Compound & Case & Theory & Result \\
\hline
prereaction complex for the ligand exchange WH2Cl4(g) + BH3(g) → WH3Cl3(g) + BH2Cl(g) & multiplicity: singlet & ωB97X-D3(BJ) & scissile W–Cl bond distance 2.24 Å; Mayer bond order for the tungsten–chlorine bond that undergoes cleavage in the reaction 1.28; scissile B–H bond distance 1.30 Å; Mayer bond order for the boron–hydrogen bond that undergoes cleavage in the reaction 0.52; r(W–H) for the bond made in the reaction 1.90 Å; Mayer bond order of the new W–H bond made by the reaction 0.39 \\
homogeneous gas reaction in which WH3Cl3 and BH3 swap ligands to yield WH4Cl2 and BH2Cl & - & ωB97X-D3(BJ) & W–Cl interatomic distance for the bond that reacts in the first reactant 2.26 Å; Mayer's bond order for the reacting tungsten-chlorine bond in the first-listed reactant 1.15; atomic charge of W in the first reactant from Hirshfeld population analysis 0.44 e; reacting B-H bond distance in reactant 2 1.20 Å; second-reactant Mayer bond order for the B–H bond that undergoes reaction 0.98; boron partial charge in reactant 2 (Hirshfeld scheme) 0.18 e \\